DFT results

At the r2SCAN+rVV10 level, C₂₁H₁₆O₂S (P1) shows a hole mass m_h at 18° off the b-axis of 20 m_0 and a hole effective mass at 28° from the normal to the bc plane of 35 m_0.